{"formula": "rhombohedral RbPrO2", "sg": "R-3m, no. 166", "xc": "hybrid DFT (HSE06)", "remark": "4f levels left out", "calculated minimum vertical gap between the valence and conduction bands [eV]": 4.82, "calculated band-gap energy (incl. SOC) [eV]": 4.73}
{"formula": "HfZr2Fe9", "sg": "R-3m", "xc": "DFT (r2SCAN)", "ΔH_f [eV atom⁻¹]": -0.13}
{"formula": "monoclinic Hg5In2S8", "sg": "C2, no. 5", "xc": "DFT (r2SCAN)", "ΔH_f [eV atom⁻¹]": -0.38}
{"formula": "rhombohedral HgIn4As4Se", "sg": "R3m, no. 160", "xc": "r²SCAN+rVV10", "ΔH_f [eV atom⁻¹]": -0.34}
{"formula": "(211) cubic Th3ScN surface", "sg": "Pm-3m, no. 221", "xc": "DFT (r2SCAN)", "work function φ [eV]": 3.20}
{"formula": "(211) cubic Nd3Ni3Bi4 surface", "sg": "I-43d, no. 220", "case": "NSP calculation", "xc": "DFT (r2SCAN)", "surface energy σ [J m-2]": 0.92}
{"formula": "tetragonal Nb7Al9", "sg": "P4/mmm, no. 123", "xc": "DFT (r2SCAN)", "ΔH_f [eV atom⁻¹]": -0.33}
{"formula": "(100) beta-AgVO3 surface", "sg": "Cm, no. 8", "xc": "r²SCAN+rVV10", "depth of the conduction band minimum below the vacuum level in semilocal DFT [eV]": 4.98, "ionization potential (semilocal DFT) [eV]": 6.64}
{"formula": "alpha-SrTa2O6", "xc": "hybrid DFT (HSE06)", "calculated minimum vertical gap between the valence and conduction bands [eV]": 4.86, "lab value": "band gap = 4.4 eV (orthorhombic)"}
{"formula": "cubic Ne63F", "sg": "Fm-3m, no. 225", "xc": "rev-vdW-DF2", "remark": "the magnetic order is undecided", "max. atomic moment [μ_B]": 0.98, "magnetic polarization J [T]": 0.01, "Fermi-level spin polarization magnitude [%]": 100}
{"formula": "orthorhombic ScZr2Bi", "sg": "Cmcm, no. 63", "xc": "r²SCAN+rVV10", "theoretical density [g/cm³]": 7.52, "formation energy ΔE_cp relative to the most competing phases [meV atom⁻¹]": -22, "cohesive energy per atom [eV atom⁻¹]": 5.15, "density of states at the Fermi level [per eV per atom]": 0.90}
{"formula": "monoclinic Y5ZrN6", "sg": "C2/m, no. 12", "xc": "DFT (r2SCAN)", "theoretical density [g/cm³]": 6.09, "formation energy ΔE_cp relative to the most competing phases [meV atom⁻¹]": -10, "cohesive energy per atom [eV atom⁻¹]": 6.56, "density of states at the Fermi level [per eV per atom]": 0.13}
{"formula": "orthorhombic Ru3Rh13", "sg": "Amm2, no. 38", "xc": "DFT (r2SCAN)", "shear modulus G [GPa]": 176, "elastic modulus [GPa]": 441}
{"formula": "La2MgGeO6", "sg": "R-3", "xc": "hybrid DFT (HSE06)", "calculated E_gap [eV]": 6.01}
{"formula": "(011) monoclinic Ce2Ru3Ir3B4 surface", "sg": "P2/m, no. 10", "xc": "DFT (r2SCAN)", "surface energy σ [J m-2]": 2.34}
{"formula": "orthorhombic Mg2ZnO3", "sg": "Immm, no. 71", "xc": "hybrid DFT (HSE06)", "calculated E_gap [eV]": 4.81}
{"formula": "trigonal La2GdO3", "sg": "P-3m1, no. 164", "xc": "r²SCAN+rVV10", "net magnetization [μ_B/atom]": 0.00}
{"formula": "(100) cubic Zn surface", "sg": "Fm-3m, no. 225", "xc": "r²SCAN+rVV10", "work function φ [eV]": 4.21, "lab value": "Zn (P63/mmc): work function = 4.3 eV (value at 0 K)"}
{"formula": "B4 MgS", "xc": "DFT (r2SCAN)", "theoretical density [g/cm³]": 2.06, "formation energy ΔE_cp relative to the most competing phases [meV atom⁻¹]": 23, "cohesive energy per atom [eV atom⁻¹]": 3.99, "lab value": "MgS (Fm-3m): cohesive energy = 185 kcal/mol (six-coordinate structure); MgS (cubic, Fm-3m): density = 2.68 g/cm³ (298 K)"}
{"formula": "triclinic Ba5ZnIr4O18", "sg": "P1, no. 1", "xc": "DFT (r2SCAN)", "calculated minimum vertical gap between the valence and conduction bands [eV]": 0.98}
{"formula": "hexagonal KAs4O6(N3)", "sg": "P6/mmm, no. 191", "xc": "hybrid DFT (HSE06)", "ΔH_f [eV atom⁻¹]": -0.90}
{"formula": "orthorhombic CdSnO3", "xc": "HSEsol", "ΔH_f [eV atom⁻¹]": -1.52}
{"formula": "hexagonal HoCuPb", "sg": "P6_3/mmc, no. 194", "xc": "DFT (r2SCAN)", "shear modulus G [GPa]": 42, "elastic modulus [GPa]": 106}
{"formula": "tetragonal Al2SiTe", "sg": "I-42d, no. 122", "xc": "DD-RSH-CAM with spin-orbit coupling", "calculated E_gap [eV]": 1.53}
{"formula": "monoclinic Rh2InTe", "sg": "P2_1/c, no. 14", "xc": "DFT (r2SCAN)", "volume per atom [Å^3/atom]": 18.9}
{"formula": "Hf4NbC4", "sg": "I4/m", "xc": "DFT (r2SCAN)", "bulk modulus B_0 [GPa]": 213}
{"formula": "Ruddlesden-Popper SrLa2Al2O7", "xc": "r²SCAN, harmonic", "r2SCAN wavenumber of the lowest Γ-point optical phonon (negative when imaginary) [cm-1]": 96, "ω_max(Γ) (r2SCAN, no LO-TO splitting) [cm-1]": 759, "lowest cell-doubling phonon frequency (r2SCAN, negative if imaginary) [cm-1]": 62, "max. imag. phonon freq. (r2SCAN, listed as negative, 0 if none) [cm-1]": 0, "maximum phonon frequency (r2SCAN) [cm-1]": 807, "mean phonon wavenumber at the r²SCAN level [cm-1]": 347}
{"formula": "(211) cubic La3Sn surface", "sg": "Pm-3m, no. 221", "xc": "DFT (r2SCAN)", "work function φ [eV]": 2.86}
{"formula": "(101) tetragonal Sc2RhGa8 surface", "sg": "P4/mmm, no. 123", "xc": "DFT (r2SCAN)", "surface energy σ [J m-2]": 1.16}
{"formula": "In31NbS32", "sg": "Cm", "xc": "DFT (r2SCAN)", "theoretical density [g/cm³]": 4.98, "formation energy ΔE_cp relative to the most competing phases [meV atom⁻¹]": 54, "cohesive energy per atom [eV atom⁻¹]": 3.41}
{"formula": "CaNbO3", "sg": "Pnma", "case": "(001) surface", "xc": "DFT (PBEsol)", "work function φ [eV]": 2.71}
{"formula": "monoclinic LaAl3O6", "sg": "C2/c, no. 15", "xc": "hybrid DFT (HSE06)", "volume per atom [Å^3/atom]": 13.1}